Computed values

* MgPdCuAu (space group Pmmm): DFT (r2SCAN) absorption of a small sphere in water (400 to 700 nm) 21 μm²/μm³, absorption of a small sphere in water (700 to 1350 nm) 3.7 μm²/μm³
* La2MgZn4In3 (space group P-4m2): DFT (r2SCAN) absorption of a small sphere in water (400 to 700 nm) 15 μm²/μm³, absorption of a small sphere in water (700 to 1350 nm) 5.6 μm²/μm³
* Au4Al (space group I4/m): DFT (r2SCAN) absorption of a small sphere in water (400 to 700 nm) 25 μm²/μm³, absorption of a small sphere in water (700 to 1350 nm) 2.3 μm²/μm³
* La-Pd-Cu compound LaPd$_{2}$Cu (space group R$\bar{3}$m, #166): DFT (r2SCAN) absorption of a small sphere in water (400 to 700 nm) 17 μm²/μm³, absorption of a small sphere in water (700 to 1350 nm) 6.5 μm²/μm³
* CaIr$_{2}$Ge$_{2}$ (calcium iridium germanide) (space group P4/nmm, #129): DFT (r2SCAN) absorption of a small sphere in water (400 to 700 nm) 21 μm²/μm³, absorption of a small sphere in water (700 to 1350 nm) 5.5 μm²/μm³
* Zr-Co compound Zr$_{2}$Co (space group I4/mcm, #140): DFT (r2SCAN) absorption of a small sphere in water (400 to 700 nm) 14 μm²/μm³, absorption of a small sphere in water (700 to 1350 nm) 3.8 μm²/μm³
* Pd-Pt-Zn compound PdPt$_{9}$Zn$_{2}$ (space group P4/mmm, #123): DFT (r2SCAN) absorption of a small sphere in water (400 to 700 nm) 15 μm²/μm³, absorption of a small sphere in water (700 to 1350 nm) 2.5 μm²/μm³
* SnS (space group Amm2): r²SCAN+rVV10 absorption of a small sphere in water (400 to 700 nm) 7.8 μm²/μm³, absorption of a small sphere in water (700 to 1350 nm) 1.1 μm²/μm³
* La4Sb2O (space group I4/mmm): r²SCAN+rVV10 absorption of a small sphere in water (400 to 700 nm) 17 μm²/μm³, absorption of a small sphere in water (700 to 1350 nm) 12 μm²/μm³
* YMo$_{6}$Se$_{8}$ (yttrium molybdenum selenide) (space group R$\bar{3}$, #148): DFT (r2SCAN) absorption of a small sphere in water (400 to 700 nm) 6.9 μm²/μm³, absorption of a small sphere in water (700 to 1350 nm) 1.4 μm²/μm³
* Ba-Au-In-Ga compound BaAu$_{4}$In$_{2}$Ga (space group R$\bar{3}$m, #166): DFT (r2SCAN) absorption of a small sphere in water (400 to 700 nm) 12 μm²/μm³, absorption of a small sphere in water (700 to 1350 nm) 3.2 μm²/μm³
* BaRu4Ge4 (space group I4/m): DFT (r2SCAN) absorption of a small sphere in water (400 to 700 nm) 14 μm²/μm³, absorption of a small sphere in water (700 to 1350 nm) 4.6 μm²/μm³
* O1-LiTiS$_{2}$: DFT (r2SCAN) absorption of a small sphere in water (400 to 700 nm) 7.0 μm²/μm³, absorption of a small sphere in water (700 to 1350 nm) 14 μm²/μm³
* Ti-Fe-Co compound Ti$_{3}$FeCo$_{2}$ (space group P4/mmm, #123): DFT (r2SCAN) absorption of a small sphere in water (400 to 700 nm) 8.6 μm²/μm³, absorption of a small sphere in water (700 to 1350 nm) 5.0 μm²/μm³
* La-In-Ga compound LaInGa (space group Imma, #74): DFT (r2SCAN) absorption of a small sphere in water (400 to 700 nm) 15 μm²/μm³, absorption of a small sphere in water (700 to 1350 nm) 5.3 μm²/μm³
* Y$_{3}$Au$_{7}$Ge$_{4}$ (yttrium gold germanide) (space group C2/m, #12): DFT (r2SCAN) absorption of a small sphere in water (400 to 700 nm) 15 μm²/μm³, absorption of a small sphere in water (700 to 1350 nm) 4.6 μm²/μm³
* SrNi$_{4}$Ge$_{4}$ (strontium nickel germanide) (space group I4/m, #87): DFT (r2SCAN) absorption of a small sphere in water (400 to 700 nm) 15 μm²/μm³, absorption of a small sphere in water (700 to 1350 nm) 2.7 μm²/μm³
* V-Mo-Al compound V$_{2}$Mo$_{8}$Al (space group C2/m, #12): DFT (r2SCAN) absorption of a small sphere in water (400 to 700 nm) 9.1 μm²/μm³, absorption of a small sphere in water (700 to 1350 nm) 2.8 μm²/μm³
* B2 ErAu: DFT (r2SCAN) absorption of a small sphere in water (400 to 700 nm) 32 μm²/μm³, absorption of a small sphere in water (700 to 1350 nm) 4.1 μm²/μm³
* Sc$_{3}$RhGa$_{2}$AlGe$_{2}$ (space group Amm2, #38): DFT (r2SCAN) absorption of a small sphere in water (400 to 700 nm) 9.7 μm²/μm³, absorption of a small sphere in water (700 to 1350 nm) 3.6 μm²/μm³
* LaSiBi (space group Cmcm, #63): r²SCAN+rVV10 absorption of a small sphere in water (400 to 700 nm) 15 μm²/μm³, absorption of a small sphere in water (700 to 1350 nm) 7.2 μm²/μm³
* Zr$_{6}$C$_{2}$ON$_{3}$ (space group C2/m, #12): DFT (r2SCAN) absorption of a small sphere in water (400 to 700 nm) 44 μm²/μm³, absorption of a small sphere in water (700 to 1350 nm) 2.8 μm²/μm³
* CaNi$_{4}$GeP$_{2}$ (space group P4/mmm, #123): DFT (r2SCAN) absorption of a small sphere in water (400 to 700 nm) 22 μm²/μm³, absorption of a small sphere in water (700 to 1350 nm) 7.3 μm²/μm³
* ordered TaTe$_{0.5}$S$_{1.5}$ (space group Imm2, #44): r²SCAN+rVV10 absorption of a small sphere in water (400 to 700 nm) 5.8 μm²/μm³, absorption of a small sphere in water (700 to 1350 nm) 9.6 μm²/μm³